According to PBE0-D3(BJ)/SMD//B3LYP-D4 with no outer waters, the aqueous conversion of [CrO3(C2H4O2)] (tetrahedral, singlet, ligand bound by 1 carboxyl O, protonated at carboxyl O) to [CrO2(C2H3O2)(OH)] (tetrahedral, singlet, ligand bound by 1 carboxyl O) (balanced by liquid water; ligand, in any protonation state: acetate) (remark: not checked against measurements) has a standard Gibbs free energy change at 25 °C of 4.7 kJ/mol.
According to DD-PBE0 on HSE06 geometries, Hg(Mg) in rocksalt MgO (charge +1, spin 1/2, about D4h symmetry, nucleus: Mg with 6 O at 1.99 to 2.12 Å, 4.28 Å from the atom with the most spin, mean of 2 alike) has a ²⁵Mg nuclear quadrupole coupling constant of -6.67 MHz and a spin-up minus spin-down electron count in the atom's Voronoi cell of -0.001 electrons.
According to r²SCAN with half a core hole, an O atom (neighbours Ga at 1.85 Å (which has 4 O), Zn at 2.06 Å (5 O), In at 2.18 Å (5 O); 1.74 Å from the defect) at an O vacancy (charge +2; the missing O was bonded to 2 In and 2 Zn; nearest metals In at 2.0 Å, Zn at 2.5 Å, In at 2.6 Å, Zn at 3.1 Å and Zn at 3.3 Å) in a-InGaZnO₄ at a low density of 5.53 g/cm³ (1 eV broadening, energy scale calibrated to ZnO's measured peak) (remark: such values missed their lab check; a learned potential made the glass; includes a lasting rearrangement of the glass) has an onset energy of the oxygen K-edge NEXAFS spectrum at the 0.25 Mb level of 531.46 eV, an O K-edge absorption centroid position in the 528–548 eV window of 538.43 eV, a position of the 1st of 3 absorption peaks at the O K edge of 534.2 eV, a photon energy of O K-edge absorption peak 2 of 3 of 540.0 eV and a photon energy at the 3rd of 3 O K-edge absorption maxima of 543.6 eV.
At the HSE06-D3(BJ)//r²SCAN+rVV10 level, the ligand transfer F* + AlCl(CH3)2 → CH3* + AlFCl(CH3), which hands CH3 to a top In atom (originally bonded to 3 O and 3 F) on fluorinated bixbyite In2O3(111), with 3.4 F per nm² (1.78 nm² cell) (remark: not checked against measurements; the reagent may bind far more strongly at the surface's O) shows an E_ads of the reactant prior to reaction (more negative = stronger binding) of -2.46 eV.
According to ωB97M-V/SMD//B3LYP-D4, the splitting of YF₂(H₂O)-OY(OH)₂(H₂O) (Y₂O₃ model cluster) at the Y–O bond by H₂O₂ (its O–O bond remaining unbroken) under aqueous conditions (3 further explicit waters, etchant at 1 mol/L, an alternative to the lowest path found, a path on which the metal first binds the new group) (remark: this method missed its lab check; the metal has fewer neighbors than in many solids, so may react far more easily than its film; the metal may hold too few waters; ωB97M-V's barriers on metals are below measured ones; forms with a further bridge, which can be much lower, were left out) has a Gibbs free energy barrier at 25 °C (largest rise from the reactants or any preceding minimum) of 49.3 kJ/mol.
At the r²SCAN+rVV10 level, w-Zn₀.₆₇Mg₀.₃₃O:Ca with Ca at 16.7% of cation sites (stress-free, one quasi-random Zn24Mg16Ca8O48 cell) (remark: not checked against measurements) shows an a of 3.343 Å and a c-axis lattice constant of 5.143 Å.
According to ωB97X-D3(BJ), the protonolysis reaction RuF₅(g) + HCOOH(g) → Ru(HCOO)F₄(g) + HF(g) has a distance between the Ru and F atoms of the reacting bond in the first reactant of 1.83 Å, a MBO(Ru–F) for the reacting bond in the first reactant of 0.89, a Ru Hirshfeld charge (first reactant) of 1.02 e, a length of the reacting H–O bond in the second reactant of 0.97 Å and a Mayer's bond order for the reacting hydrogen-oxygen bond in the second-listed reactant of 0.95.
According to RPBE//rev-vdW-DF2, the reaction 11/3 Ni2Al3(s) + Ni(CO)4(g) → 4/3 Al2O3(s) + 25/3 NiAl(s) + 4 C(s) (remark: this method missed its lab check, putting depositions too far uphill) has an electronic energy change of the reaction, ΔE of -11.75 eV, a reaction free energy ΔG(T = 200 °C, pi = 1 bar for each gas) of -10.04 eV, a reaction free energy ΔG(T = 300 °C, pi = 1 bar for each gas) of -9.71 eV and a reaction free energy ΔG(T = 400 °C, pi = 1 bar for each gas) of -9.36 eV.